First-principles data

α-cristobalite SiO2(101) with 4.9 single silanols per nm², band of the rock of CH2 bonded to C and N (mixed with the rock of CH3 bonded to C; the higher in wavenumber of 2 such; one mode per cell) at the reacting site after the step O-SiMe3* + SiH2(NEt2)2 → O-SiH2(NEt2)* + SiMe3(NEt2) (earlier: SiMe3(NMe2) binds at O-H and loses NMe2 as HNMe2), 1.6 nm² cell | PBEsol (remark: not checked against measurements; the product may have lower forms; rough, from few k-points) | infrared intensity (per cell, summed over both in-plane directions) 27 km/mol
NH2/NH-terminated amorphous Si3N4 (4.3 NH2/nm², 4.3 NH/nm²), band of the symmetric N-H stretch of weakly hydrogen-bonded NH2 bonded to Si (mixed with the symmetric N-H stretch of weakly hydrogen-bonded NH2 bonded to Hf and Si; one mode per cell) at the reacting site after the step N-H* + HfCl4 → N-HfCl3* + HCl, 1.2 nm² cell | PBEsol (remark: not checked against measurements; one small patch, and a learned potential made the glass; the product may have lower forms) | infrared intensity (per cell, field normal to the surface) 7.1 km/mol
amorphous InGaZnO4 with 6.9 OH per nm², band of the rock of CH3 bonded to C (the highest in wavenumber of 4 such; one mode per cell) at the reacting site before the step O-AlMe(OiPr)* + H2O → O-Al(OH)(OiPr)* + CH4 (earlier: AlMe2(OiPr) monomer binds at O-H and loses Me as CH4), 1.2 nm² cell | PBEsol (remark: not checked against measurements; one small patch, and a learned potential made the glass; rough, from few k-points) | infrared intensity (per cell, summed over both in-plane directions) 24 km/mol
bare Cu(111) surface, band of the C-C stretch of CH bonded to two C and Ru (the lower in wavenumber of 2 such; one mode per cell) at the reacting site after the step RuCp2 → Ru(C5H5)* + C5H5*, 0.9 nm² cell | PBEsol (remark: not checked against measurements; the product may have lower forms) | infrared intensity (per cell, field normal to the surface) 9.5 km/mol